Cd2SeTe in P3m1 | r2SCAN+D3(BJ) (remark: doubtful) | low-frequency dielectric constant 10
NbRuSi in P-6m2 | PET-OMat-S (machine-learned potential) | lowest ω_opt(Γ) (< 0 if imaginary) 124.7 cm^-1